At the DFT-r2SCAN level, a missing oxygen atom near the interface of o-HfO2(100) on a-SiO2 (0.6 Å into the amorphous SiO2 from interface 1, at a site bonded to 1 Hf + 1 Si, Fermi level at the VBM of orthorhombic HfO2, against O2 molecules) (remark: one site in one model; the carrier is trapped on other atoms nearby; not converged with the cell's size; not checked against measurements) shows a ΔEf, charge state -2 of 14.48 eV.
At the optB86b-vdW level, a 6-layer stack of BN in Ab Bc Ca Bc Ab Bc stacking (site order: bottom to top, uppercase = anion) (remark: not checked against measurements) shows an interlayer gap d between layers 1 and 2 from the bottom, measured between facing atomic planes of 3.258 Å, an interlayer gap d between layers 2 and 3 from the bottom, measured between facing atomic planes of 3.249 Å, an interlayer gap d between layers 3 and 4 from the bottom, measured between facing atomic planes of 3.248 Å, an interlayer gap d between layers 4 and 5 from the bottom, measured between facing atomic planes of 3.247 Å and an interlayer gap d between layers 5 and 6 from the bottom, measured between facing atomic planes of 3.255 Å.
At the optB88-vdW//rev-vdW-DF2 level, the CH3NH* → CH2NH* + H* step on the (101) face of Al/Cu-terminated θ-CuAl2 (remark: the same calculation in rev-vdW-DF2 missed its lab check) shows an Ea from the adsorbed reactant of 1.45 eV.
At the r2SCAN+rVV10//rev-vdW-DF2 level, COOH_ad on the rhodium (111) facet already bearing Cp ligands at a surface density of 1.9 nm⁻² (1.57 nm² surface supercell) (remark: the same calculation in rev-vdW-DF2 missed its lab check on clean surfaces; the slab's lower magnetic state isn't used; the clean surface's cell may differ in width) shows a change in E_ads with respect to the pristine surface (positive = less strongly bound) of -0.11 eV.
At the r2SCAN on r2SCAN+rVV10 geometries level, a C atom (in C10H24N3W; bonded to N and 3 C; C-N 1.44 Å, C-C 1.53 to 1.54 Å) of the adsorbed product of the step O-H* + W(NtBu)2(NMe2)2 → O-W(NtBu)2(NMe2)* + HNMe2 on hydroxylated monoclinic HfO2(-111), with 2.3 terminal OH and 2.3 bridging OH per nm² (coverage 0.76 per nm²) (remark: the product may have lower forms) shows a net Bader charge of the carbon atom in the ground state of 0.47 e, a final-state Bader charge of C, including the core-hole charge of -0.66 e and an adsorbate Bader electron gain in the core-hole state (overstates charge transfer) of 0.20.
At the HSE06-D3(BJ)//r2SCAN+rVV10 level, the reaction I* + H* → HI(g) (recombinative desorption) at neighbouring atoms of two dimers in one row (Si-I and Ge-H) on otherwise clean Si(001)-2×1 (2.36 nm² cell) (remark: r2SCAN+rVV10 missed its lab check on barriers; a state with two lone dangling bonds may have a lower, spin-polarized form; no saddle was found) shows an activation energy of 2.51 eV.
At the CCSD(T)//ωB97X-D3(BJ) level, the gas-phase ligand exchange IrF6 + In(CH3)3 → Ir(CH3)F5 + In(CH3)2F (remark: not checked against measurements; strong spin-orbit coupling is left out) shows an enthalpy of reaction at 298 K of -130.3 kJ mol⁻¹.
At the TASK on r2SCAN+rVV10 geometries level, 2H-MoTe2 (P63/mmc) with I on 6.25% of the Te sites (1.6×10²¹ cm⁻³) (bulk layered crystal, periodic array of neutral dopants, at the undoped r2SCAN+rVV10 lattice, site symmetry 3m, no spin-orbit coupling) (remark: not checked against measurements; another form is close in energy, and other methods may prefer it; its carriers are neither clearly free nor bound) shows a change in VBM energy due to doping, with the host atom cores as reference of -0.066 eV, a VBM spectral weight of 93 % and an atom-projected weight of I at the valence band edge EV of 0.4 %.
According to optB88-vdW//rev-vdW-DF2, the surface reaction Co(TMEDA)Cl2(ads) + AlCl3(ads) → Co(TMEDA)Cl(ads) + AlCl4(ads) on CoAl(110) with Al/Co termination (tmeda: tetramethylethylenediamine) (remark: this method puts whole depositions too far uphill; a bond is so stretched that an adsorbate may be little more than its pieces) has a ΔE_rxn (species adsorbed separately) of -0.92 eV.
According to r2SCAN+rVV10//rev-vdW-DF2, SiH2Cl on Si-terminated NbSi2(10-12) with 13.7 preadsorbed Si atoms per nm² (1.53 nm² surface supercell) (remark: the same calculation in rev-vdW-DF2 missed its lab check on clean surfaces; the surface itself rearranges; the layer has a lower arrangement that the search missed) has a reaction energy to form it from the gases SiH4, HCl and H2 of -1.72 eV and a change in E_ads with respect to the pristine surface (positive = less strongly bound) of 0.13 eV.
At the DFT-r2SCAN level, the point defect Fe_{i} in magnesium zinc selenide (MgZn3Se4) (P-43m) (alloy with an ordered atomic arrangement) (remark: a lower state may be missing) shows a local magnetic moment on the Fe atom in charge state +1, within its PAW sphere of 2.85 μB and a local magnetic moment on the Fe atom in charge state 0, within its PAW sphere of 2.32 μB.
According to DD-PBE0 on HSE06 geometries, Ga on Sn's site next to Zn on Sn's site in rutile SnO2 (P42/mnm) (charge -2, spin 1/2, about Cs symmetry, nucleus: Sn with 6 O at 1.99 to 2.14 Å, 2.14 Å from the atom with the most spin) has an integrated spin magnetization in the atom's Voronoi volume of -0.006 electrons.